First-principles data

Formula, Symmetry, Case, Theory, Remark, Result
TiAlN2, "I41/amd, No. 141", "V_N–Br complex, Br next to 3 Al, 3 Ti and 10 N", r²SCAN, "not checked against measurements; the small cell strains the interstitial, raising its energy", "binding energy Eb between the vacancy and the Br interstitial (zero-point vibrations omitted, positive if binding is favourable) 6.22 eV; Eb of interstitial Br to the vacancy (with ZPE, Eb > 0 for attraction) 6.22 eV"
Pt (platinum), "Fm-3m, No. 225", "Br–vacancy complex, Br in 12-fold Pt coordination", r2SCAN+rVV10 on rescaled r2SCAN geometries, "not checked against measurements; run without spin, though r2SCAN would give the crystal moments; the small cell strains the interstitial, raising its energy", "binding energy Eb between the vacancy and the Br interstitial (zero-point vibrations omitted, positive if binding is favourable) 4.78 eV; Br–vacancy binding energy (relative to interstitial Br, positive for attraction, with r2SCAN ZPE correction) 4.81 eV"
TiAl, P4/mmm, "Br trapped at a vacancy of Al, Br next to 8 Ti and 4 Al", PBEsol on rescaled r2SCAN geometries, "not checked against measurements; run without spin, though r2SCAN would give the crystal moments", "binding energy Eb between the vacancy and the Br interstitial (zero-point vibrations omitted, positive if binding is favourable) 4.34 eV; Br–vacancy binding energy (relative to interstitial Br, positive for attraction, with r2SCAN ZPE correction) 4.37 eV"
AuAl2 (purple plague), "Fm-3m, No. 225", "V_Au–Br complex, Br in 8-fold Al coordination", RPBE on rescaled r2SCAN geometries, "not checked against measurements; the lowest interstitial has a host atom off its site, which may take a high barrier to reach; in the undisturbed crystal it would dissolve less, bind to vacancies much more strongly and perhaps move faster", "binding energy Eb between the vacancy and the Br interstitial (zero-point vibrations omitted, positive if binding is favourable) 2.63 eV; Br–vacancy binding energy (relative to interstitial Br, positive for attraction, with r2SCAN ZPE correction) 2.64 eV"